Calculated properties

In₅P₃As₂ (010) (No. 8), 4.3 Å film | DFT-PBE | mean distance to the closest neighbouring atom 2.541 angstrom | film thickness measured between the outermost atomic centers 2.975 angstrom | shortest interatomic distance d_min 2.512 angstrom
Cs₂BrCl (112̄0) (No. 166), 5.0 Å film | DFT-PBEsol | mean distance to the closest neighbouring atom 3.285 angstrom | film thickness measured between the outermost atomic centers 2.460 angstrom | shortest interatomic distance d_min 3.241 angstrom
delafossite CuRhO₂ (101̄0), 5.3 Å film | DFT-PBEsol | mean distance to the closest neighbouring atom 1.840 angstrom | film thickness measured between the outermost atomic centers 4.771 angstrom | shortest interatomic distance d_min 1.754 angstrom
In₂Ga₃As₅ (100) (No. 5), 18.5 Å film | DFT-PBEsol | mean distance to the closest neighbouring atom 2.514 angstrom | film thickness measured between the outermost atomic centers 17.10 angstrom | shortest interatomic distance d_min 2.432 angstrom
wilkmanite (Ni3Se4) (C2/m), (001) surface, 10.5 Å film | DFT-PBEsol | mean distance to the closest neighbouring atom 2.305 angstrom | film thickness measured between the outermost atomic centers 9.801 angstrom | shortest interatomic distance d_min 2.246 angstrom
HgS (P63mc), (10-10) surface, 7.2 Å film | DFT-PBEsol | mean distance to the closest neighbouring atom 2.395 angstrom | film thickness measured between the outermost atomic centers 7.437 angstrom | shortest interatomic distance d_min 2.317 angstrom
rock-salt columbium carbide (001), 6.7 Å film | DFT-PBE | mean distance to the closest neighbouring atom 2.171 angstrom | film thickness measured between the outermost atomic centers 4.625 angstrom | shortest interatomic distance d_min 2.092 angstrom
disilicon dinitride oxide (010) (No. 36), 5.5 Å film | DFT-PBEsol | mean distance to the closest neighbouring atom 1.634 angstrom | film thickness measured between the outermost atomic centers 4.231 angstrom | shortest interatomic distance d_min 1.611 angstrom
Hf₂S₃Se (No. 8), free-standing 2D crystal, 1 layer | r2SCAN+D3(BJ) | mean distance to the closest neighbouring atom 2.561 angstrom | thickness between the outermost atoms 3.033 angstrom | cell parameter a 3.668 angstrom | length of lattice vector b 6.346 angstrom
low cristobalite (silicon(IV) oxide), (100) slab, 5.0 Å film | DFT-PBEsol | mean distance to the closest neighbouring atom 1.630 angstrom | film thickness measured between the outermost atomic centers 2.119 angstrom | shortest interatomic distance d_min 1.616 angstrom
silicon(IV) sulfide (No. 14), free-standing 2D crystal, 1 layer | PBE+D3(BJ) | mean distance to the closest neighbouring atom 2.140 angstrom | thickness between the outermost atoms 3.199 angstrom | cell parameter a 5.876 angstrom | length of lattice vector b 7.601 angstrom
SbI3, sheet | DFT-PBE | mean distance to the closest neighbouring atom 3.058 angstrom | thickness between the outermost atoms 3.575 angstrom | cell parameter a 7.664 angstrom | mean separation ⟨d⟩ between antimony and its 6 closest neighbors 3.058 angstrom
InScAl₂O₆ (001) (No. 14), 10.3 Å film | DFT-PBE | mean distance to the closest neighbouring atom 1.859 angstrom | film thickness measured between the outermost atomic centers 10.31 angstrom | shortest interatomic distance d_min 1.722 angstrom
NbMo (010) (No. 65), 9.1 Å film | DFT-PBEsol | mean distance to the closest neighbouring atom 2.706 angstrom | film thickness measured between the outermost atomic centers 6.822 angstrom | shortest interatomic distance d_min 2.660 angstrom
Ga₂Ta₃ (100) (No. 127), 13.7 Å film | DFT-PBEsol | mean distance to the closest neighbouring atom 2.573 angstrom | film thickness measured between the outermost atomic centers 12.48 angstrom | shortest interatomic distance d_min 2.451 angstrom
Ga₂TeSe (No. 156), free-standing 2D crystal, 3 layers | PBE+D3(BJ) | mean distance to the closest neighbouring atom 2.518 angstrom | thickness between the outermost atoms 21.14 angstrom | avg. interlayer spacing 8.116 angstrom